[r²SCAN ΔSCF on HSE06 geometries] SiO2 on Si(111), Si atom (bonded to 3 O at 1.61 to 1.66 Å and 1 Si at 2.55 Å; 1.4 Å from the defect's centre; 2.8 Å into the amorphous SiO2 from the interface) at an O vacancy (charge 0; 3.8 Å into the amorphous SiO2 from the interface) in a stack (remark: atoms' shifts narrowly missed their lab check; one small model of the interface; the frozen core made Si's shifts 12% too large in test molecules; includes this model's interface dipole): core-level Si 2p binding-energy shift (relative to the mean line inside the Si without the defect) = 3.20 eV
[ωB97M-V//ωB97X-D3(BJ)] the gas-phase dissociation MgF2⁺ → MgF + F⁺ (remark: not checked against measurements; unsure, as CCSD(T) disagrees): dissociation energy at 0 K = 10.80 eV
[rev-vdW-DF2] RuO(PhEt) adsorbed on Ru(10-15), PhEt: ethylbenzene: net Bader charge on the adsorbate = -0.84 e, work function change on adsorption (one adsorbate per 1.69 nm²) = -0.60 eV, highest harmonic wavenumber of the adsorbate = 3059 cm-1
[r²SCAN with HSE06 band edges] zircon (ZrSiO4), bromine at the oxygen position, best-case growth conditions for incorporation, μ_Br = -1.41 eV and μ_O = -4.53 eV with the elemental standard states as zero (remark: not converged with the cell's size; not checked against measurements): formation energy with Fermi level at valence band top (charge +1) = 0.19 eV, formation energy with Fermi level at valence band top (charge 0) = 5.23 eV, formation energy with Fermi level at valence band top (charge -1) = 9.91 eV, formation energy with Fermi level in mid gap = 3.41 eV
[r²SCAN-D4//ωB97X-D3(BJ)] the gas-phase oxidative addition Rh(CH2CHCH2)(CO) + SiH4 → RhH(CH2CHCH2)(SiH3)(CO) (remark: the same calculation in ωB97M-V missed its lab check on transition metals' reaction enthalpies; the bond is only partly broken in the product): reaction enthalpy at 298 K = -146.2 kJ/mol
[transition-state theory on RPBE with PBEsol's prefactor] Rh/Rh(111), single adatom at an A-type step with alternating Rh and Mg edge atoms (remark: the same calculation in r2SCAN+rVV10 missed its lab check on barriers; the adatom is metastable, as it's lower once it enters or rearranges the surface; the added element's arrangement is assumed): rate per path of hopping on the terrace (25 °C) = 3.3e+09 s⁻¹, rate per path of hopping on the terrace (100 °C) = 1.2e+10 s⁻¹, rate per path of hopping on the terrace (250 °C) = 5.5e+10 s⁻¹
[ωB97M-V//ωB97X-D3(BJ)] dissociation of TeH(SiH3) into Te(SiH3) and H in the gas phase (remark: not checked against measurements): bond dissociation energy at 0 K = 2.68 eV
[rev-vdW-DF2] step Ta(CH3)3Cl2* + H* → Ta(CH3)3Cl* + HCl* on Al3Ta(110) with Al termination (remark: this method puts whole depositions too far uphill; an adsorbed state has a lower form, perhaps behind a barrier): reaction energy (each species adsorbed separately) = -0.54 eV
[ωB97M-V/SMD//B3LYP-D4] aqueous cleavage of the Si-O bond of Si(SiH3)3-OH (a cluster model of silicon) by HF2⁻, 1 M etchant, 3 more waters treated explicitly, associative channel (remark: this method missed its lab check): Gibbs energy barrier at 25 °C (largest rise from the reactants or any minimum reached first) = 52.9 kJ/mol, log10 of the Eyring rate per bond in s⁻¹ (25 °C, 1 mol/L of etchant) = 3.5, log10 of the second-order Eyring rate constant per bond in L mol⁻¹ s⁻¹ (25 °C, dilute limit) = 3.5
[B2GP-PLYP-D3(BJ)//ωB97X-D3(BJ)] gaseous N2F2, name: difluorodiazene (remark: not checked against measurements): adiabatic electron affinity (the anion is in loosely held pieces) = 3.33 eV, anion vertical detachment energy (the anion is in loosely held pieces) = 4.25 eV
[DFT (PBEsol)] anatase TiO2 with 1 Gd for Ti and 1 interstitial H in 8 formula units, lowest arrangement found, stress-free, space group P1, the ideal anatase cell's axes a ≤ b, single domain at 0 K and fixed strain (remark: the same calculation in r2SCAN+rVV10 missed its lab check; the cell is polar, so this may be a frozen ferroelectric's response): lowest principal static permittivity = 25.3, middle principal static permittivity = 40.4, highest principal static permittivity = 77.0
[RPBE] interstitial C at the coincidence interface of tetragonal MoSi2(110) with Ti(0001), one solute atom per 0.71 nm², with Ti strained 2.8% and 2.5% to fit a 4:9 surface-cell match at 0.1° rotation (remark: the same calculation in r2SCAN missed its lab check; an idealized interface, with no sites tried inside the Ti; the conductor would break within itself first): Rice-Wang change in the work of separation per solute atom (negative if embrittling) (solute on the Ti fracture surface) = 0.01 eV
[rev-vdW-DF2//r²SCAN+rVV10] pristine Mo(110), reaction butanal → C4H7O* + H* (by C-H scission), 1.12 nm² supercell (remark: r2SCAN+rVV10 missed its lab check on barriers): activation barrier (from the adsorbed state) = 0.26 eV, transition-state energy (relative to the separated reactants) = -2.04 eV
[r²SCAN-D4//ωB97X-D3(BJ)] Br⁻ formation from gaseous NiClBr by electron-induced ion-pair dissociation, leaving NiCl⁺ (remark: not checked against measurements): thermochemical threshold energy at 0 K = 9.26 eV
[ωB97X-D3(BJ)] gaseous Re(OH)4, name: tetrahydroxorhenium: Re-O distance (center to ligand) = 1.883 Å, smallest O-Re-O angle = 90 degrees, largest O-Re-O angle = 176 degrees
[rev-vdW-DF2] interstitial oxygen just below the iridium (111) surface, 6 O adatoms per cell (10.3 nm⁻²), the most weakly bound one moved to its preferred site between 2.15 and 4.3 Å deep while the rest remain adsorbed: vibrational frequency of O in the fixed host (lowest of three modes) = 623 cm⁻¹, vibrational frequency of O in the fixed host (middle of three modes) = 635 cm⁻¹, vibrational frequency of O in the fixed host (highest of three modes) = 661 cm⁻¹